First-principles data

Ge$_{0.881}$Si$_{0.119}$O$_{2}$ [P4$_{2}$/mnm], configurationally random alloy by r2SCAN → mean nearest-neighbour Ge–O distance 1.88 angstrom, mean nearest-neighbour Si–O distance 1.81 angstrom
(Bi$_{0.9}$Sb$_{0.1}$)$_{2}$Te$_{3}$ [R-3m], configurationally random alloy by r²SCAN+rVV10 → mean nearest-neighbour Bi–Te distance 3.16 angstrom, mean nearest-neighbour Sb–Te distance 3.10 angstrom
Co$_{2}$Mn$_{0.25}$Zr$_{0.75}$Sn [Fm-3m], configurationally random alloy by r2SCAN → mean nearest-neighbour Co–Mn distance 2.64 angstrom, mean nearest-neighbour Co–Zr distance 2.70 angstrom
AlPAs (24.6% As) [F-43m], configurationally random alloy by r2SCAN → mean nearest-neighbour Al–P distance 2.38 angstrom, mean nearest-neighbour Al–As distance 2.44 angstrom
(Gd$_{0.125}$La$_{0.875}$)$_{2}$Sn$_{2}$O$_{7}$ [Fd-3m], configurationally random alloy by r2SCAN → mean nearest-neighbour Gd–O distance 2.49 angstrom, mean nearest-neighbour La–O distance 2.55 angstrom
Nb5SeTe3 [I4/m], random alloy by r2SCAN → mean nearest-neighbour Nb–Se distance 2.71 angstrom, mean nearest-neighbour Nb–Te distance 2.86 angstrom
LaTi0.25Co0.75O3 [Pnma], random alloy by r²SCAN+U → mean nearest-neighbour Ti–O distance 1.97 angstrom, mean nearest-neighbour Co–O distance 2.03 angstrom
Pb$_{0.633}$Cr$_{0.367}$Te [Fm-3m], configurationally random alloy by r²SCAN+rVV10 → mean nearest-neighbour Pb–Te distance 3.22 angstrom, mean nearest-neighbour Cr–Te distance 2.96 angstrom
AgIn(Se$_{0.25}$S$_{0.75}$)$_{2}$ [I-42d], configurationally random alloy by r²SCAN+rVV10 → mean nearest-neighbour Ag–Se distance 2.66 angstrom, mean nearest-neighbour Ag–S distance 2.54 angstrom, mean nearest-neighbour In–Se distance 2.58 angstrom, mean nearest-neighbour In–S distance 2.48 angstrom
Ca$_{0.75}$Y$_{0.25}$Mn$_{2}$Ge$_{2}$ [I4/mmm], configurationally random alloy by r2SCAN → mean nearest-neighbour Ca–Mn distance 3.41 angstrom, mean nearest-neighbour Ca–Ge distance 3.20 angstrom, mean nearest-neighbour Y–Mn distance 3.39 angstrom, mean nearest-neighbour Y–Ge distance 3.18 angstrom
Sc0.75Mn0.25Se [Fm-3m], random alloy by r2SCAN → mean nearest-neighbour Sc–Se distance 2.74 angstrom, mean nearest-neighbour Mn–Se distance 2.70 angstrom
Sr2V0.75Fe0.25O4 [I4/mmm], random alloy by r²SCAN+U (remark: One of its two starts of the spins gave no result, and may have been far lower, so its energies are only upper limits) → mean nearest-neighbour V–O distance 1.92 angstrom, mean nearest-neighbour Fe–O distance 2.01 angstrom
LuV$_{0.5}$P$_{0.5}$O$_{4}$ [I4$_{1}$/amd], configurationally random alloy by r2SCAN → mean nearest-neighbour V–O distance 1.70 angstrom, mean nearest-neighbour P–O distance 1.54 angstrom
Zn$_{0.943}$Sn$_{0.057}$Se [F-43m], configurationally random alloy by r2SCAN → mean nearest-neighbour Zn–Se distance 2.46 angstrom, mean nearest-neighbour Sn–Se distance 2.83 angstrom
Ga$_{0.867}$Au$_{0.133}$Sb [F-43m], configurationally random alloy by r²SCAN+rVV10 (remark: Its Au was calculated without spin, though such an ion may have a moment. In our three tests the state with spin was the lower, so these values may be a wrong state's) → mean nearest-neighbour Ga–Sb distance 2.64 angstrom, mean nearest-neighbour Au–Sb distance 2.65 angstrom
Nb3Te0.75Sn0.25 [Pm-3n], random alloy by r2SCAN → mean nearest-neighbour Nb–Te distance 2.95 angstrom, mean nearest-neighbour Nb–Sn distance 2.95 angstrom